Computed values

## α-cristobalite SiO2(101) with 4.9 single silanols per nm², band of the antisymmetric Zr-N stretch of N bonded to two C and Zr (mixed with the rock of CH3 bonded to N; one mode per cell) at the reacting site after the step Hf-O-H* + Zr(NMe2)4 → Hf-O-Zr(NMe2)3* + HNMe2 (earlier: HfCl4 binds at O-H and loses Cl as HCl, then H2O replaces the grafted group's Cl with OH, releasing HCl (three times)), 1.6 nm² cell
r2SCAN+rVV10 results
remark: not checked against measurements; the product may have lower forms
IR intensity per cell with the field normal to the surface: 2.2 km/mol

## OH-terminated amorphous InGaZnO4 (6.9 OH nm⁻²), band of the bend of OH bonded to In and Zn (the lower in wavenumber of 2 such; one mode per cell) at the reacting site before the step O-H* + AlMe3 → O-AlMe2* + CH4, simulation cell of 1.2 nm²
DFT (PBEsol) results
remark: not checked against measurements; one small patch, and a learned potential made the glass; less sure, as it couples to atoms that were held; rough, from few k-points
in-plane infrared intensity Ix + Iy per cell: 60 km/mol

## Si(100)-(2×1), with one OH and one H on each dimer, and every OH on the same side of the row, band of the Hf-O stretch of O bonded to Hf and Si (mixed with the motion of the slab's own bonds; Si-O stretch of O bonded to Hf and Si; one mode per cell) at the reacting site after the step O-H* + Hf(NEtMe)4 → O-Hf(NEtMe)3* + HNEtMe, 1.2 nm² cell
DFT (PBEsol) results
remark: not checked against measurements; the product may have lower forms; rough, from few k-points
in-plane infrared intensity Ix + Iy per cell: 8.1 km/mol

## bare α-Al2O3(0001), band of the symmetric Si-C stretch of CH3 bonded to Si (one mode per cell) at the reacting site after the step SiMe2(NMe2)2 → SiMe2(NMe2)* + NMe2*, 1.4 nm² cell
DFT (PBEsol) results
remark: not checked against measurements; other bonds also changed, which the equation doesn't show; the product may have lower forms; rough, from few k-points
in-plane infrared intensity Ix + Iy per cell: 190 km/mol

## bare Ir(111), band of the bend of CH bonded to two C and Co (the 2nd highest in wavenumber of 6 such; one mode per cell) at the reacting site after the step CoCp(CO)2 → Co(C5H5)(CO)* + CO*, 1.0 nm² cell
DFT (PBEsol) results
remark: not checked against measurements; the product may have lower forms
IR intensity per cell with the field normal to the surface: 0.0 km/mol

## β-phase Si3N4 (0001) surface with areal densities of 6.0 NH2/nm² and 6.0 NH/nm², band of the bend of CH bonded to two C (mixed with the skeletal bend at C bonded to two C and Si; the 8th highest in wavenumber of 9 such; one mode per cell) at the reacting site after the step N-H* + SiPh(OMe)3 → N-SiPh(OMe)2* + MeOH, simulation cell of 1.5 nm²
DFT (PBEsol) results
remark: not checked against measurements; the product may have lower forms; rough, from few k-points
in-plane infrared intensity Ix + Iy per cell: 28 km/mol

## GaN(0001), with three Cl for every four top Ga atoms, band of the Ga-Cl stretch of Cl bonded to Ga (3 modes per cell), 1.0 nm² cell
r2SCAN+rVV10 results
remark: not checked against measurements; the slab has an unscreened polarization field; less sure, as it couples to atoms that were held
IR intensity per cell with the field normal to the surface: 46 km/mol

## Ru(0001), with a quarter layer of O in hcp hollows (2×2), band of the symmetric C-H stretch of CH3 bonded to Si (3 modes per cell) at the reacting site after the step SiMe3(NMe2) → SiMe3* + NMe2*, 1.0 nm² cell
DFT (PBEsol) results
remark: not checked against measurements; the product may have lower forms
IR intensity per cell with the field normal to the surface: 3.9 km/mol

## bare Mo(110), band of the bend of CH bonded to two C and two Mo (mixed with the skeletal bend at CH bonded to two C and two Mo; the 7th highest in wavenumber of 7 such; 3 modes per cell) at the reacting site after the step RuCp2 → Ru(C5H5)* + C5H5*, 1.1 nm² cell
rev-vdW-DF2 results
remark: not checked against measurements; the product may have lower forms
IR intensity per cell with the field normal to the surface: 0.7 km/mol

## AlN(10-10) surface with each top-layer Al capped by one NH2 and each top-layer N by one H, band of the antisymmetric N-H stretch of hydrogen-bonded NH2 bonded to Al (one mode per cell) at the reacting site before the step N-H* + N-Hf(NH2)3* → (N)2Hf(NH2)2* + NH3 (earlier: HfCl4 binds at N-H and loses Cl as HCl, then NH3 replaces the grafted group's Cl with NH2, releasing HCl (three times)), simulation cell of 0.9 nm²
rev-vdW-DF2 results
remark: not checked against measurements
IR intensity per cell with the field normal to the surface: 0.2 km/mol

## pristine Cu(111), band of the symmetric C-H stretch of CH3 bonded to N (2 modes per cell) at the reacting site after the step SiMe3(NMe2) → SiMe3* + NMe2*, simulation cell of 0.9 nm²
r2SCAN+rVV10 results
remark: not checked against measurements; the product may have lower forms
IR intensity per cell with the field normal to the surface: 0.7 km/mol

## Ge(100)-(2×1) with 0.5 ML OH and 0.5 ML H (one of each on every dimer, OH all on one side of the row), band of the O-H stretch of OH bonded to Ge (one mode per cell) at the reacting site after the step O-H* + SiMe3(NMe2) → O-SiMe3* + HNMe2, simulation cell of 1.3 nm²
rev-vdW-DF2 results
remark: not checked against measurements; the product may have lower forms
IR intensity per cell with the field normal to the surface: 16 km/mol

## (110) face of zinc-blende ZnS covered with one H2S per outermost zinc atom, with one in three molecules dissociated into SH and H, band of the S-H stretch of weakly hydrogen-bonded SH bonded to three Zn (one mode per cell) at the reacting site after the step S-H* + HfCl4 → S-HfCl3* + HCl, simulation cell of 1.2 nm²
r2SCAN+rVV10 results
remark: not checked against measurements; the product may have lower forms
IR intensity per cell with the field normal to the surface: 24 km/mol

## adsorbate-free Si0.25Ge0.75(001)-2×1, band of the umbrella of SiH3 bonded to Si (one mode per cell) at the reacting site after the step Si2H6(g) → Si2H5* + H* (at the two atoms of one dimer (bare Si and bare Si)), simulation cell of 2.5 nm²
r2SCAN+rVV10 results
remark: not checked against measurements; the product may have lower forms
IR intensity per cell with the field normal to the surface: 8.4 km/mol

## 4H-SiC(0001) surface with each topmost Si atom terminated by one H, band of the bend of SiH bonded to three C (8 modes per cell) at the reacting site after the step Si-H* + Hf(NMe2)4 → Si-Hf(NMe2)3* + HNMe2, simulation cell of 1.0 nm²
DFT (PBEsol) results
remark: not checked against measurements; the product may have lower forms; less sure, as it couples to atoms that were held; rough, from few k-points
in-plane infrared intensity Ix + Iy per cell: 2800 km/mol